First-principles data

formula, symmetry, system, functional, remark, result
gas-phase reaction SiBrI3 → SiBrI + I2, -, -, CCSD(T)//PBE0-D3(BJ), not checked against measurements, reaction enthalpy at 298 K 278.9 kJ/mol
polar orthorhombic (Pca21) Hf0.5Zr0.5O2 with Lu on 6.25% of the cation sites and compensating vacancies on 1.56% of the O sites, -, "stress-free, one quasi-random Hf15Zr15Lu2O63 cell, uniform polarization reversal with the polar and spacer layers swapping roles", r2SCAN, the same calculation in r2SCAN+rVV10 missed its lab check; real films switch at far lower fields, intrinsic coercive field from the path's steepest slope (forward) 10.7 MV/cm; intrinsic coercive field from the path's steepest slope (backward) 10.1 MV/cm
intermediate in the gas-phase exchange of ligands between ZrF₄ and Al(CH₃)₂Cl to give ZrClF₃ and Al(CH₃)₂F, -, "singlet, with both the old and the new bonds", PW6B95-D3(BJ)//ωB97X-D3(BJ), not checked against measurements, enthalpy at 298 K relative to the separated reactants -123.2 kJ/mol
iPr-amd adsorbed on Co/Si-terminated CoSi2(110), -, "iPr-amd: N,N'-diisopropylacetamidinate", rev-vdW-DF2, -, net Bader charge on the adsorbate -0.66 e; work function change on adsorption (one adsorbate per 1.62 nm²) -0.94 eV; highest harmonic wavenumber of the adsorbate 3123 cm-1
tetragonal (P42/nmc) Hf₀.₅Zr₀.₅O₂:Gd with Gd at a cation-site fraction of 6.25% and compensating V_O at an O-site fraction of 1.56%, -, "clamped to the polar phase's (111) plane at 0% biaxial strain, in its own lowest orientation, one quasi-random Hf15Zr15Gd2O63 cell", r2SCAN, "the same calculation in r2SCAN+rVV10 missed its lab check; the tetragonal cell is distorted, and is tetragonal only on average", "mean static permittivity (at fixed strain) 37.9; static permittivity normal to the film (at fixed strain, with its fourfold axis at about 55° to the film's normal) 40.6; lowest principal static permittivity (at fixed strain) 23.5; middle principal static permittivity (at fixed strain) 37.9; highest principal static permittivity (at fixed strain) 52.2"
an isolated pair of neutral Zr and Rh atoms, -, "lowest electronic state found, relative to the separate atoms", scalar-relativistic MP2, "not checked against measurements; far from CCSD(T), as second order isn't enough", interaction energy (1.4 Å apart) 16.98 eV; interaction energy (1.5 Å apart) 6.430 eV; interaction energy (1.6 Å apart) -0.044 eV; interaction energy (1.8 Å apart) -6.111 eV
pristine GaAs(110), -, "N atom (in C2H6N; bonded to 2 C, and to Ga of the surface) of the adsorbed product of the step Hf(NMe2)4 → Hf(NMe2)3* + NMe2*, coverage 0.74 per nm²", r²SCAN on r²SCAN+rVV10 geometries, the product may have lower forms, "Bader charge of N (ground state) -1.27 e; Bader charge of N (with the core hole, counting its charge) -1.19 e; adsorbate's gain of Bader electrons with the core hole (which overstates the charge transfer) 0.29"
C5H5N adsorbed on clean Ti(0001), -, "coverage 0.84 per nm², intact", vdW-DF2, -, shortest bond from adsorbate N to surface Ti 2.14 Å
H-passivated Si(100)-2×1 surface made up of H–Si–Si–H dimers, -, "band of the bend of SiH bonded to three Si (8 modes per cell) at the reacting site after the step Si-H* + MoCl5 → Si-MoCl4* + HCl, 1.2 nm² cell", r²SCAN+rVV10, "not checked against measurements; this method's intensities are noisy on Si and Ge, and weak ones by twofold or more; the product may have lower forms", "infrared intensity (per cell, field normal to the surface) 1.0 km/mol"
"amorphous multicomponent oxide with In, Ga and Zn cations in a mole ratio of 2:1:1", -, "In atom (bonded to 6 O at 2.08 to 2.42 Å), defect-free, quenched sample 2", r²SCAN with semicore states, "such values missed their lab check, which had only other elements; a learned potential made the glass", quadrupole coupling C_Q of ¹¹⁵In 299 MHz
2×1 reconstruction of the clean Ge(001) surface, -, "reaction In (second layer) + Ge (top layer) → In (top layer) + Ge (second layer) (direct exchange between the top two layers; the two bonded atoms swap places directly, with no adatom or vacancy to help), 2.56 nm² cell", r²SCAN+rVV10, not checked against measurements, activation barrier (from an intermediate) 0.86 eV; reverse barrier 1.34 eV; overall barrier (largest rise from any state to a later one) 0.86 eV
amorphous Ga-Zn-O with Ga:Zn = 1:1, -, "O atom (bonded to 2 Ga and 1 Zn; 3.29 Å from the defect) at an O vacancy holding one H (charge -1; as H on metal; the missing O was bonded to 1 Ga and 3 Zn; nearest metals Ga at 1.5 Å, Zn at 1.7 Å, Zn at 1.8 Å, Zn at 2.0 Å and Ga at 3.3 Å)", r2SCAN, "such values missed their lab check; a learned potential made the glass; metals trap two of the electrons, and in HSE06 such forms are almost never as stable as charge +1", quadrupole coupling C_Q of ¹⁷O 5.41 MHz; field-gradient asymmetry η 0.57
AlCl₃* → AlCl₂* + Cl* on Ir(111), -, -, harmonic transition-state theory on rev-vdW-DF2, this method missed its lab check on barriers, "log10 of the forward rate constant in s⁻¹ (200 °C) 9.5; log10 of the forward rate constant in s⁻¹ (300 °C) 10.1; log10 of the forward rate constant in s⁻¹ (400 °C) 10.5; log10 of the backward rate constant in s⁻¹ (300 °C, per site at unit coverages) 9.5; log10 of the reaction probability per collision from the gas (300 °C) 0.0"
an isolated pair of neutral O and K atoms, -, "lowest electronic state found, head-on collision, by centre-of-mass energy", scalar-relativistic CCSD(T), not checked against measurements, distance of closest approach (at 1 eV) 1.531 Å; distance of closest approach (at 3 eV) 1.422 Å; distance of closest approach (at 10 eV) 1.195 Å; distance of closest approach (at 30 eV) 0.969 Å; distance of closest approach (at 100 eV) 0.749 Å; distance of closest approach (at 300 eV) 0.559 Å
low quartz (SiO₂), -, "B-on-Si substitution (B_Si), net spin 2 μB at charge +1 and 1 μB at charge 0, in a metastable form at charge +1", r2SCAN, the same atoms are lower as another defect; one charge would lose its carrier to a band; one vibration describes it poorly; such values missed their lab check, "effective phonon energy (charge +1, along the +1/0 configuration coordinate) 59 meV; Huang Rhys factor (charge 0, from the geometry of charge +1) 12; effective phonon energy (charge 0, along the +1/0 configuration coordinate) 24 meV; emission width at 0 K (electron capture at charge +1) 0.49 eV"
Pt in place of one Si atom in the top plane of the Si-terminated IrSi(011) surface, -, axes b < a < c, rev-vdW-DF2, -, height of Pt above the clean surface's top atoms 0.37 Å; displacement of Pt from the lattice site 0.44 Å; distance from Pt to the nearest Si 2.52 Å; distance from Pt to the nearest Ir 2.59 Å; Bader charge of Pt -0.33 e; largest displacement of a host atom 0.21 Å
hexagonal MoP, P-6m2, "self-supporting film (orientation (10-10), thickness 1.12 nm), 8 atomic layers, unlike faces with the top one P-terminated, with 9.7 N atoms/nm² adsorbed in an ordered layer on the top face", RPBE on rescaled r²SCAN geometries, not checked against measurements, "adsorption energy per N atom (against ½ N2, negative if bound, without zero-point energy) 1.33 eV"
polar orthorhombic (Pca21) ZrO2 with Be on 3.12% of the cation sites and compensating vacancies on 1.56% of the O sites, -, "(001) film at -2% biaxial strain, one quasi-random Zr31BeO63 cell", r²SCAN+rVV10, -, volume per cation site 33.04 Å³; mean polar displacement of the anions from their fluorite sites 0.275 Å; mean in-plane stress (positive if tensile) -9.2 GPa
decomposition of adsorbed CHCHCHCC to adsorbed CHCHCH and adsorbed C2 on Al-terminated θ-CuAl₂(001), -, -, harmonic transition-state theory on optB88-vdW//rev-vdW-DF2, the same calculation in rev-vdW-DF2 missed its lab check on barriers, "log10 of the forward rate constant in s⁻¹ (200 °C) 4.3; log10 of the forward rate constant in s⁻¹ (300 °C) 5.9; log10 of the forward rate constant in s⁻¹ (400 °C) 7.0; log10 of the backward rate constant in s⁻¹ (300 °C, per site at unit coverages) 6.3"
interstitial H in amorphous Ga-Zn-O with an Ga/Zn atomic ratio of 5/1, -, -, HSE06, "a learned potential made the glass; the activation energy is too high, to judge by measurements", standard deviation over samples of the long-range migration barrier from the deepest site (charge +1) 0.31 eV
gas-phase dissociation HtBu-amd → CH3C(NH)NC(CH3)3 + tBu, -, "parent molecule: N,N'-di-tert-butylacetamidine", PBE0-D3(BJ)//ωB97X-D3(BJ), not checked against measurements, bond dissociation energy at 0 K 3.10 eV
non-polar orthorhombic (Pbcn) Hf0.5Zr0.5O2 with Ti on 18.8% of the cation sites, -, "stress-free, one quasi-random Hf13Zr13Ti6O64 cell", r²SCAN+rVV10, -, volume per cation site 35.41 Å³
CaTiO₃ perovskite (2 Al_Ti + 1 O vacancy per 8 f.u.), -, "lowest arrangement found, stress-free, space group P1", r²SCAN+rVV10, not checked against measurements, largest displacement of O from its ideal site 0.49 Å
the gas-phase dissociation (SiMe2OMe)2O⁻ (in loosely held pieces) → CH3OSi(CH3)OSi(CH3)2OCH3⁻ + CH3, -, "parent molecule: 1,3-dimethoxytetramethyldisiloxane", ωB97M-V//ωB97X-D3(BJ), not checked against measurements; the ion is at best metastable, dissociation energy at 0 K 2.35 eV